1. a-HfO2 with an OH site density of 6.7 sites/nm², inhibitor layer of CF3C2H4SH (bound by CF3C2H4SH + OH* → C3H4SF3* + H2O), cell footprint 1.19 nm²: ωB97M-V//r2SCAN+rVV10 (remark: r2SCAN+rVV10 missed its lab check on layers' densities and losses; one patch of a glass that a learned potential made) saturation coverage, until sites run out or further molecules gain over 0.5 eV less than the first 3.3 molecules per nm²
2. clean (0001) facet of Co, H2 adsorbed on a full inhibitor layer of 3-hexyne (bound by hexyne → C6H9* + ½ H2; 3.4 per nm²), cell footprint 1.47 nm²: optB88-vdW//r2SCAN+rVV10 (remark: r2SCAN+rVV10 missed its lab check on layers' densities and losses) molecular adsorption energy (negative if bound) -0.08 eV
3. bare Cu(111), reaction Ru(EtCp)2 → C14H17Ru* + H* (by C-H scission; Ru(EtCp)2 = bis(ethylcyclopentadienyl)ruthenium) at a full inhibitor layer of isopropanol (bound by iPrOH → C3H7O* + ½ H2; 3.4 per nm²), less one molecule per cell,, 1.48 nm² cell: r2SCAN+rVV10 (remark: not checked against measurements; the inhibitors move aside, over an unknown barrier) TS energy relative to separated reactants 0.36 eV, energy barrier with respect to the adsorbed state 1.39 eV, ΔE_TS, inhibited minus uninhibited surface, each at its best site 0.40 eV, reaction energy from the separated reactants to the adsorbed products -0.38 eV
4. clean (110) facet of W, reaction [C2H5S]* + Hf(NMe2)4 → NMe2* + [C2H5S]Hf(NMe2)3 (Hf(NMe2)4 = tetrakis(dimethylamido)hafnium) at a full inhibitor layer of diethyl disulfide (bound by Et2S2 → 2 C2H5S*; 2.7 per nm²), cell footprint 1.48 nm²: r2SCAN+rVV10 (remark: not checked against measurements) reaction energy from the separated reactants to the adsorbed products 0.84 eV, ΔE_rxn (separated reactants → separated products) 0.84 eV
5. clean (0001) facet of Ru, tetrakis(dimethylamido)hafnium adsorbed on a full inhibitor layer of 1,2-ethanedithiol (bound by ethanedithiol → C2H5S2* + ½ H2; 3.2 per nm²), less one molecule per cell,, cell footprint 1.57 nm²: optB88-vdW//r2SCAN+rVV10 (remark: not checked against measurements) molecular adsorption energy (negative if bound) -1.28 eV
6. amorphous Si3N4 with 4.3 NH2 and 4.3 NH per nm², carrying the product of N-H* + Ru(dmpd)2 → N-Ru(dmpd)* + Hdmpd, reaction Ru(dmpd)* + H2 → RuH* + Hdmpd, 1.16 nm² cell: ωB97M-V//r2SCAN+rVV10 (remark: not checked against measurements; its edge-sharing tetrahedra may be unusually reactive; one patch of a glass that a learned potential made; the precursor's own reaction is doubtful; the slab has a lower form) reaction energy from the separated reactants to the adsorbed products 0.42 eV, ΔE_rxn (separated reactants → separated products) 2.35 eV, desorption energy of the gaseous by-product 1.93 eV
7. 4H-SiC(0001), with one H on each top Si atom, reaction Si-H* + RuO4 → Si-(RuO4·H)*, 0.98 nm² cell: r2SCAN+rVV10 (remark: on the hexagonally stacked one of this polytype's two terraces) ΔZPE‡ relative to the separated reactants -0.06 eV
8. amorphous SiO2 with 4.1 OH per nm², reaction O-H* + Ru(EtCp)2 → O-Ru(EtCp)* + EtCpH (Ru(EtCp)2 = bis(ethylcyclopentadienyl)ruthenium) at a full inhibitor layer of (dimethylamino)dimethyl(octyl)silane (bound by SiMe2(nOct)(NMe2) + H* → SiC10H23* + C2H7N; 2.8 per nm²), 1.45 nm² cell, gas at 10 Pa: transition-state theory on HSE06-D3(BJ)//r2SCAN+rVV10 (remark: not checked against measurements; from a constrained structure, not a true saddle; one patch of a glass that a learned potential made; the slab has a lower form; with estimated vibrations) log10 of the first-order rate constant for reaction of the adsorbed species, in s⁻¹, at 250 °C -66.6